First-principles data

K2AcBiS4 in No. 10, at the lattice parameters of K2AcBiSe4
functional: GGA-PBEsol
remark: doubtful
mh* (harmonic average over directions): 1.078 m₀

NiPtCo6 in P4/nmm
functional: r²SCAN
calculated band gap Eg: 0.00 eV

CsCl-type ErZn, at the lattice parameters of YZn
functional: GGA-PBEsol
net magnetization: 1.19 μB per atom

Al2OTe2 in Imm2
functional: HSE
ΘD (elastic): 220.0 K

LaPt4Al2 in No. 139
functional: BEEF-vdW
formation energy per atom: -0.96 eV atom⁻¹

Cu3Nb2S8 in No. 164, at the lattice parameters of Pd3Nb2S8
functional: LDA
electronic density of states near the Fermi level (within about 0.4 eV): 0.562 states/eV per atom
highest spin moment of any atom: 0.000 Bohr magnetons

Ga2Al2NP3 in No. 156
functional: r²SCAN
formation energy per atom: -0.56 eV atom⁻¹

Mn5Au in P-62m
functional: optB88-vdW
remark: doubtful
V/N: 14.5 Å³/atom

InScN2 in P-3m1
functional: LDA
V/N: 13.6 Å³/atom

HgCd3S3Te in No. 160
functional: Stillinger-Weber (force field)
remark: without LO-TO splitting
top zone-centre optical mode: 371 cm-1

TaFe2 in Fd-3m
functional: r²SCAN
bulk modulus K: 199 GPa

BaRu2Ge2 in No. 70, +3% (010) biaxial strain, out-of-plane dimension fixed
functional: PBEsol+DMFT
calculated band gap Eg: 0.00 eV

Ta7NbC4 in No. 6
functional: HSEsol
V/N: 13.5 Å³/atom

Ca4PbSeI2 in No. 10
functional: SevenNet-0 (machine-learned potential)
remark: doubtful: it relaxed to a cell whose proportions differ from the given one's by over 8%
modulus of rigidity (Hill average): 9.74 GPa
aggregate Young's modulus Y (VRH): 26.01 GPa
Poisson's ratio from the Hill-averaged bulk and shear moduli: 0.335
longitudinal sound speed in the polycrystalline material: 2.983 km/s
shear sound speed (polycrystalline): 1.486 km/s
ΘD (elastic): 154.9 K

Mo5Ru2 in C2/m
functional: HSE
calculated band gap Eg: 0.00 eV

UMn2 in Cmcm
functional: GGA-PBEsol
formation energy per atom: -0.06 eV atom⁻¹

Ta2Mn4FeIr in Pm
functional: GGA-PBEsol
remark: not the ground state
V/N: 12.9 Å³/atom

Zr8FeCoZn2 in No. 139
functional: r²SCAN
remark: without LO-TO splitting
top zone-centre optical mode: 228 cm-1

CS2 in No. 60, at a pressure of 6 GPa
functional: r²SCAN+D3(BJ)
V/N: 18.9 Å³/atom

KBaP in No. 216
functional: SCAN+rVV10
V/N: 36.5 Å³/atom

Ca8Pd in No. 225
functional: vdW-DF-cx
formation energy per atom: -0.16 eV atom⁻¹

AgSc2AsSe2 in No. 119
functional: optB88-vdW
V/N: 27.9 Å³/atom

In2Sn7 in No. 162
functional: r²SCAN
V/N: 27.3 Å³/atom

MnCu3 in No. 221
functional: SCAN+rVV10
remark: not the ground state
net magnetization: 1.06 μB per atom